gaseous BCl2(dmae) (name: dichloro(2-dimethylaminoethoxy)borane) was studied in binary-encounter-Bethe (BEB) theory on G0W0 levels//ωB97X-D3(BJ) (remark: this method missed its lab check), where its maximum total electron ionization cross section σ_max equals 23.7 Å². Within binary-encounter-Bethe (BEB) theory on Hartree-Fock orbitals with an ωB97M-V threshold, gaseous InH2(NH3) (name: amminedihydridoindium) (remark: this method missed its lab check) is found to have a maximum total electron ionization cross section σ_max of 8.52 Å². Within binary-encounter-Bethe (BEB) theory on G0W0 levels//ωB97X-D3(BJ), gaseous MgCl(NiPr2) (name: chloro(diisopropylamido)magnesium) (remark: this method missed its lab check) is found to have a maximum total electron ionization cross section σ_max of 26.3 Å². gaseous NbPhCl4 (name: tetrachloro(phenyl)niobium) was studied in binary-encounter-Bethe (BEB) theory on Hartree-Fock orbitals with an ωB97M-V threshold (remark: not checked against measurements), where its maximum total electron ionization cross section σ_max equals 27.4 Å² and its electron energy at which the ionization cross section peaks equals 74 eV. gaseous GeF4(NH3) (name: amminetetrafluorogermanium) was studied in binary-encounter-Bethe (BEB) theory on G0W0 levels//ωB97X-D3(BJ) (remark: this method missed its lab check), where its maximum total electron ionization cross section σ_max equals 10.2 Å². Within binary-encounter-Bethe (BEB) theory on G0W0 levels//ωB97X-D3(BJ), gaseous Fe(iPr-amd)2 (name: bis(N,N'-diisopropylacetamidinato)iron) (remark: not checked against measurements) is found to have a maximum total electron ionization cross section σ_max of 60.0 Å² and an electron energy at which the ionization cross section peaks of 76 eV. Within binary-encounter-Bethe (BEB) theory on Hartree-Fock orbitals with an ωB97M-V threshold, gaseous AlH(OtBu) (name: (tert-butoxo)hydridoaluminium) (remark: this method missed its lab check) is found to have a maximum total electron ionization cross section σ_max of 15.3 Å². Within binary-encounter-Bethe (BEB) theory on G0W0 levels//ωB97X-D3(BJ), gaseous Zn(GeH3)Cl (name: chloro(germyl)zinc) (remark: this method missed its lab check) is found to have a maximum total electron ionization cross section σ_max of 11.2 Å².